At the r2SCAN+rVV10 level, SnC2N2Te2 in P-1 (remark: doubtful) shows an average electron effective mass of 1.04 m0. According to DFT-PBEsol, Mg2CdZnO4 in I-42m has an average electron effective mass of 0.23 m0. At the DFT-r2SCAN level, Pb4Sn2S3Se3 in C2/m (remark: doubtful: the gap is so narrow that the bands may be inverted) shows an average electron effective mass of 0.12 m0. At the DFT-r2SCAN level, ZnGaAlSe3Te in P1 shows an average electron effective mass of 0.19 m0. At the DFT-HSE06 level, HgCdSSe in R3m shows an average electron effective mass of 0.07 m0. At the vdW-DF3-opt2 level, InGaAl4N6 in Cm shows an average electron effective mass of 0.24 m0. At the BEEF-vdW level, HfZrN2O in I4mm (remark: doubtful) shows an average electron effective mass of 0.37 m0. At the DFT-PBEsol level, Cd2Al2O5 in Ima2 shows an average electron effective mass of 0.26 m0.